Simulation summary

BaZn2Al5 [Immm]; r2SCAN meta-GGA; C44: 37.2 GPa; C55: 50.8 GPa; C66: 51.2 GPa
BaCa2Zn [Cmcm]; r2SCAN meta-GGA; principal component of the electric field gradient at the barium site: -7.47 ×10²¹ V/m²; EFG asymmetry parameter η at the Ba site: 0.02; absolute value of eQV_zz/h at the barium nucleus: 42.6 MHz; highest nuclear quadrupole resonance frequency of barium: 21.3 MHz; principal component of the electric field gradient at the calcium site: -0.83 ×10²¹ V/m²; EFG asymmetry parameter η at the Ca site: 0.97
BaTiF6 [R-3m]; r2SCAN meta-GGA; distance between the nearest titanium and fluorine atoms: 1.87 angstrom; distance between the nearest barium and fluorine atoms: 2.79 angstrom
Ca3WN4 [Pmn2_1]; r2SCAN meta-GGA; bulk modulus B0: 86 GPa
NaPbBi [Cmc21]; HSE06 hybrid DFT; computed energy gap: 0.00 eV
Y2Sc4Ga3N3 [C2/c]; r2SCAN meta-GGA; 4p-projected electron count per Ga site in the occupied bands: 2.4; band center ε_4p − EF of occupied Ga states: -2.25 eV; 2p-projected electron count per N site in the occupied bands: 4.2; band center ε_2p − EF of occupied N states: -3.90 eV
ScNi [Pm-3m]; r2SCAN meta-GGA; DOS(EF): 0.65 per eV per atom
K2NaV5O14·5H2O [P-1]; r2SCAN meta-GGA; energy above the hull (EAH): 8 meV per atom; cohesive energy per atom: 4.72 eV atom⁻¹; D_calc: 2.64 g/cm³
C22H15ClN2 [P-1]; r²SCAN + spin-orbit coupling; spin-orbit-induced spin splitting in the valence band: 0.00 meV; valence-band spin-splitting coefficient α: 0.00 eV Å; magnitude of the conduction-band spin splitting: 0.00 meV; coefficient α of the linear-in-k spin splitting in the conduction band: 0.00 eV Å
Ba4YBi3O12 [Im-3m]; r2SCAN meta-GGA; D(EF) with spin-orbit interaction: 0.19 per eV per atom
ZnPtO3 [R-3]; r2SCAN meta-GGA; G-modulus: 41.4 GPa; tensile modulus: 116 GPa; Poisson's ratio σ: 0.39; D_calc: 9.44 g/cm³; hydrostatic bulk modulus: 176 GPa; universal anisotropic index: 4.8
Mg2Ag3Ga4 [C2/m]; r2SCAN meta-GGA; 4d-projected electron count per Ag site in the occupied bands: 9.8; band center ε_4d − EF of occupied Ag states: -5.52 eV; 4s-projected electron count per Ga site in the occupied bands: 1.4; band center ε_4s − EF of occupied Ga states: -6.17 eV; 4p-projected electron count per Ga site in the occupied bands: 2.6; band center ε_4p − EF of occupied Ga states: -3.59 eV